Simulation summary

clean (111) surface of iridium, Cu atom (in C5H7CuO2; bonded to 2 O, and to 3 Ir of the surface) of the adsorbed product of the step Cu(acac)2 → Cu(acac)* + acac*, adsorbate coverage of 0.98 per nm²; r²SCAN ΔSCF on r²SCAN+rVV10 geometries (remark: not checked against measurements; the product may have lower forms; less sure for a transition metal in a compound); core-level Cu 2p3/2 binding-energy shift (relative to Cu bonded to 2 O and 2 C in gaseous Cu(hfac)(vtms), after adding the adsorbate-free surface's work function): -2.48 eV; initial-state part of the Cu 2p3/2 shift (relative to Cu bonded to 2 O and 2 C in gaseous Cu(hfac)(vtms), after adding the adsorbate-free surface's work function): 0.92 eV; final-state (screening) part of the Cu 2p3/2 shift (relative to Cu bonded to 2 O and 2 C in gaseous Cu(hfac)(vtms), after adding the adsorbate-free surface's work function): -3.40 eV